anisotropic Eliashberg theory in r²SCAN run on VB₃ (C2/m), spin-orbit: if heavy finished: anisotropic Eliashberg T_c (r2SCAN, with any spin-orbit correction) = 0.0 K
DFT (r2SCAN) run on Ba₇HfTi₆O₂₁ (R3) finished: highest longitudinal piezoelectric stress constant = 5.96 C m⁻², maximum longitudinal piezoelectric strain coefficient = 90.5 pC/N, largest g_33 over all crystal orientations = 94.6 mV m/N, largest shear piezoelectric strain constant = 178.7 pC/N, d_h = 23.0 pC/N, max. k_t² = 37.7 %